Computed values

We ran RPBE//rev-vdW-DF2 on the reaction RuO* → Ru* + O* on Ru(10-15) (remark: this method puts whole depositions too far uphill) and found that its ΔEr (each adsorbed species calculated separately) is -0.05 eV. We ran LAK on r2SCAN geometries on an In atom (neighbours O at 2.05, 2.09, 2.19 and 2.20 Å; nearest metal Zn at 3.05 Å; 4.39 Å from the defect) at an O vacancy (charge +1; the missing O was bonded to 2 In, 1 Ga and 1 Zn; nearest metals Zn at 2.2 Å, In at 2.2 Å, In at 2.4 Å, Ga at 2.8 Å and Zn at 3.2 Å) in amorphous InGaZnO4 (a-InGaZnO4) (remark: a learned potential made the glass; it may ionize in a larger cell; this form is never the stable one in HSE06) and found that its s-orbital spin population in the atom's PAW sphere is 0.004 electrons, its atomic p spin population (PAW sphere) is 0.002 electrons and its d component of the site-projected spin magnetisation (PAW sphere) is 0.001 electrons.